Calculated properties

[DFT (r2SCAN)] O substituting for N at the Σ3 (112)[1-10] symmetric tilt grain boundary in rock-salt TiN, substituting for N 1.9 Å from the boundary plane, one solute atom per 0.88 nm² (remark: not checked against measurements): segregation energy from a substitutional site in bulk TiN (negative if bound) = -0.03 eV
[binary-encounter-Bethe (BEB) theory on G0W0 levels//ωB97X-D3(BJ)] gaseous GaCl2(NH2), name: amidodichlorogallium (remark: not checked against measurements): total electron-impact ionization cross section at 100 eV = 11.5 Å², total electron-impact ionization cross section at 200 eV = 9.36 Å², total electron-impact ionization cross section at 500 eV = 5.74 Å², total electron-impact ionization cross section at 1000 eV = 3.58 Å²
[DFT (r2SCAN)] amorphous indium zinc oxide with an atomic In:Zn ratio of 1:1, Zn atom (bonded to 4 O; 3.48 Å from the defect) at an O vacancy with one H 2.2 Å away (charge -1; as H on metal; the missing O was bonded to 2 In and 1 Zn; the metals nearest to the vacant site are In at 1.6 Å, In at 1.8 Å, Zn at 2.3 Å, In at 3.2 Å and In at 3.3 Å) (remark: not checked against measurements; a learned potential made the glass; the structure isn't a minimum in HSE06; it may ionize in a larger cell; metals trap two of the electrons, and in HSE06 such forms are almost never as stable as charge +1; without the cell's charged background, about 0.2 eV higher per unit of positive charge; with the core hole its sign may differ): initial-state Zn 1s binding-energy shift (relative to its element's mean in the defect-free film) = -0.03 eV, initial-state Zn 1s binding-energy shift (relative to the same atom without the defect) = -0.20 eV
[DD-r2SCAN] bixbyite In2O3 (Ia-3), N on O's site next to Si on In's site, in its lowest form at each charge (remark: not checked against measurements): relaxation volume (charge +3, Fermi level at the valence band top) = -0.3 Å³, relaxation volume (charge +3, Fermi level at the conduction band bottom) = 16.8 Å³
[DFT (PBEsol)] La/P co-substituted anatase TiO2 with 1 La and 1 P on the Ti sublattice per 16 f.u., minimum-energy configuration among those examined, symmetry P1, at zero applied stress, ideal anatase axes ordered a ≤ b (remark: not checked against measurements): lattice constant a = 3.728 Å, lattice constant b = 3.870 Å, lattice constant c = 9.843 Å, volume per formula unit = 35.50 Å³, largest deviation of a cell angle from 90° = 0.1 degrees
[DFT (r2SCAN)] amorphous indium gallium zinc oxide with an atomic ratio of In:Ga:Zn = 3:2:1, In atom (bonded to 6 O; 2.92 Å from the defect) at interstitial H (charge -1; as H on metal; nearest metals Ga at 1.7 Å, Zn at 1.7 Å, Ga at 2.4 Å, In at 2.9 Å and In at 2.9 Å) (remark: such values missed their lab check, which had only other elements; a learned potential made the glass; usually not the lowest form at this charge): quadrupole coupling C_Q of ¹¹⁵In = 190 MHz, field-gradient asymmetry η = 0.80
[r2SCAN on HSE06 geometries] C-type Y2O3, Zn-on-Y substitution (Zn_Y), charge +2, spin 3/2, on the Y site with 6 O at a mean 2.28 Å, about C3 symmetry, nucleus: O with 4 Y at 2.26 to 2.31 Å, 2.82 Å from the atom with the most spin, mean of 3 alike (remark: a lower, rearranged state exists; the ground state is unsure): quadrupole coupling eQVzz/h of ¹⁷O = -0.83 MHz, net spin on the atom (in its Voronoi cell) = 0.042 electrons
[ωB97X-V] gas-phase reaction RuCl4 + HCOOH → Ru(HCOO)Cl3 + HCl: Ru-O distance (new bond in the first product) = 2.08 Å, Ru-O Mayer bond order (new bond in the first product) = 1.08, Hirshfeld charge on the Ru in the first product = 0.60 e